Simulation summary

- monoclinic ZrO2, Tc at the Zr position, charge 0, spin 3/2, about C1 symmetry, nucleus: O with 1 Tc at 2.12 Å and 3 Zr at 2.16 to 2.29 Å, 2.12 Å from the atom with the most spin: DD-PBE0 on HSE06 geometries ¹⁷O A_iso -3.29 MHz, uniaxial hyperfine constant b of the oxygen-17 nucleus (A∥ = a + 2b) 1.88 MHz, eQV_zz/h at the ¹⁷O nucleus -1.92 MHz, atomic spin population (Voronoi partitioning) 0.061 electrons
- α-Al2O3 (R-3c), La on Al's site next to Mg on Al's site, charge 0, spin 1/2, about C1 symmetry, nucleus: O with 2 Al at 1.87 to 1.92 Å, 1 Mg at 2.00 Å, 1 O at 2.12 Å and 1 La at 2.18 Å, 2.12 Å from the atom with the most spin: PBEsol on HSE06 geometries ¹⁷O A_iso -49.1 MHz, uniaxial hyperfine constant b of the oxygen-17 nucleus (A∥ = a + 2b) -57.8 MHz, eQV_zz/h at the ¹⁷O nucleus -5.06 MHz, atomic spin population (Voronoi partitioning) 0.349 electrons
- m-HfO2, Tc at the Hf position, charge +1, spin 1, about C1 symmetry, nucleus: O with 1 Tc at 1.99 Å and 2 Hf at 2.09 Å, 1.99 Å from the atom with the most spin: PBEsol on HSE06 geometries ¹⁷O A_iso -2.14 MHz, uniaxial hyperfine constant b of the oxygen-17 nucleus (A∥ = a + 2b) -2.93 MHz, eQV_zz/h at the ¹⁷O nucleus -3.72 MHz, atomic spin population (Voronoi partitioning) 0.046 electrons
- rutile SnO2, In at the Sn position, charge 0, spin 1/2, about Cs symmetry, nucleus: O with 2 Sn at 2.15 to 2.17 Å and 1 In at 2.29 Å, with the most spin: DFT-HSE06 ¹⁷O A_iso -51.8 MHz, uniaxial hyperfine constant b of the oxygen-17 nucleus (A∥ = a + 2b) -131 MHz, eQV_zz/h at the ¹⁷O nucleus -13.5 MHz, electric field gradient asymmetry parameter 0.30, atomic spin population (Voronoi partitioning) 0.893 electrons, spin-up minus spin-down s occupation in the atom's PAW sphere 0.013 electrons
- ZrSiO4 (I41/amd, no. 141), P at the Si position, charge 0, spin 1/2, about Cs symmetry, nucleus: O with 1 P at 1.52 Å and 2 Zr at 2.28 to 2.31 Å, 2.28 Å from the atom with the most spin: DD-PBE0 on HSE06 geometries (remark: this charge is never the stable one) ¹⁷O A_iso 6.71 MHz, uniaxial hyperfine constant b of the oxygen-17 nucleus (A∥ = a + 2b) -0.80 MHz, eQV_zz/h at the ¹⁷O nucleus -5.32 MHz, atomic spin population (Voronoi partitioning) 0.038 electrons
- InGaZnO4 (P2/m, no. 10), Hf at the In position neighboring a Zn antisite on the Ga site, Ga and Zn ordered in rows, charge +1, spin 1/2, on the In site with 6 O at a mean 2.19 Å, about Cs symmetry, nucleus: O with 1 Ga at 1.95 Å and 3 In at 2.18 to 2.25 Å, 2.69 Å from the atom with the most spin: PBEsol on HSE06 geometries (remark: not a gapped ground state in this method) ¹⁷O A_iso 0.87 MHz, uniaxial hyperfine constant b of the oxygen-17 nucleus (A∥ = a + 2b) -3.84 MHz, eQV_zz/h at the ¹⁷O nucleus -1.22 MHz, atomic spin population (Voronoi partitioning) 0.022 electrons
- HfZrO4 (Pc), Sc on Hf's site next to Y on Zr's site, polar orthorhombic phase, Hf and Zr in alternate (001) planes, charge -1, spin 1/2, about C1 symmetry, nucleus: O with 1 Hf at 2.04 Å, 1 Sc at 2.16 Å and 1 Zr at 2.16 Å, 2.73 Å from the atom with the most spin: DD-PBE0 on HSE06 geometries (remark: this charge is never the stable one) ¹⁷O A_iso -7.47 MHz, uniaxial hyperfine constant b of the oxygen-17 nucleus (A∥ = a + 2b) -8.17 MHz, atomic spin population (Voronoi partitioning) 0.047 electrons
- α-quartz SiO2 (P3221, no. 154), Zr at the Si position neighboring a Cu interstitial defect, charge +2, spin 1/2, about C1 symmetry, nucleus: O with 2 Si at 1.68 Å and 1 Cu at 1.92 Å, 1.92 Å from the atom with the most spin: r²SCAN on HSE06 geometries (remark: in a test radical the isotropic part was over 25% off the all-electron value) ¹⁷O A_iso -31.4 MHz, uniaxial hyperfine constant b of the oxygen-17 nucleus (A∥ = a + 2b) -10.5 MHz
- rutile TiO2, Re at the Ti position, charge 0, spin 3/2, about D2h symmetry, nucleus: O with 2 Ti at 1.95 Å and 1 Re at 2.00 Å, 2.0 Å from the atom with the most spin, mean of 2 alike: PBEsol on HSE06 geometries ¹⁷O A_iso 2.21 MHz, uniaxial hyperfine constant b of the oxygen-17 nucleus (A∥ = a + 2b) 1.16 MHz, eQV_zz/h at the ¹⁷O nucleus -2.46 MHz, atomic spin population (Voronoi partitioning) 0.074 electrons
- antiferrodistortive SrTiO3, Al at the Ti position neighboring a H interstitial defect, charge +1, spin 1/2, about C1 symmetry, nucleus: O with 2 Ti at 1.93 to 2.00 Å and 2 Sr at 2.65 to 2.66 Å, 2.8 Å from the atom with the most spin: DFT-HSE06 (remark: some of the distortion may be the host's own) ¹⁷O A_iso -7.05 MHz, uniaxial hyperfine constant b of the oxygen-17 nucleus (A∥ = a + 2b) -5.99 MHz, eQV_zz/h at the ¹⁷O nucleus -1.35 MHz, electric field gradient asymmetry parameter 0.61, atomic spin population (Voronoi partitioning) 0.034 electrons, spin-up minus spin-down s occupation in the atom's PAW sphere 0.001 electrons
- A-La2O3, Si at the La position neighboring an O interstitial, charge 0, spin 1/2, about C1 symmetry, nucleus: O with 4 La at 2.31 to 2.54 Å, part of the defect, 5.75 Å from the atom with the most spin: DD-PBE0 on HSE06 geometries (remark: this charge is never the stable one) ¹⁷O A_iso 0.00 MHz, uniaxial hyperfine constant b of the oxygen-17 nucleus (A∥ = a + 2b) -0.07 MHz, eQV_zz/h at the ¹⁷O nucleus -1.20 MHz, atomic spin population (Voronoi partitioning) 0.000 electrons
- bixbyite In2O3 (Ia-3), Rh on In's site, charge +2, spin 1, on the In site with 6 O at a mean 2.18 Å, about Ci symmetry, nucleus: O with 1 Rh at 1.87 Å and 3 In at 2.28 to 2.45 Å, 1.87 Å from the atom with the most spin, mean of 2 alike: PBEsol on HSE06 geometries ¹⁷O A_iso -5.49 MHz, uniaxial hyperfine constant b of the oxygen-17 nucleus (A∥ = a + 2b) 11.4 MHz, eQV_zz/h at the ¹⁷O nucleus -2.52 MHz, atomic spin population (Voronoi partitioning) 0.295 electrons